Calculated properties

r2SCAN+U gives orthorhombic MgFeScO4 in Imma (at T = 600 K) a lattice heat conductivity of 11 W/m·K, a κ_lat without phonon-isotope scattering of 11 W/m·K, a lattice thermal conductivity at a crystallite size of 100 nm of 6.9 W/m·K, a phonon thermal diffusivity of 3.2 mm²/s, a volumetric heat capacity at constant volume of 3.44 MJ/(m³ K) and an anharmonic linewidth/frequency (heat-capacity-weighted, %) of 2.4.